DFT results

r2SCAN predicts that a Ga atom (neighbours O at 1.86, 1.92, 1.96 and 1.98 Å; nearest metal Zn at 2.71 Å; 1.91 Å from the defect) with the most spin in its sphere at an O vacancy (charge +1; the missing O was bonded to 1 In, 1 Ga and 2 Zn; nearest metals Zn at 1.6 Å, Ga at 1.9 Å, Zn at 2.3 Å, In at 3.0 Å and Ga at 3.2 Å) in amorphous InGaZnO4 (remark: a learned potential made the glass; the structure isn't a minimum in HSE06; this form is never the stable one in HSE06) has a local s spin magnetization inside the PAW sphere of 0.059 electrons, a p contribution to the atom's net spin in its projector augmented-wave (PAW) sphere of 0.078 electrons and a d-projected spin population within the atomic PAW sphere of 0.014 electrons.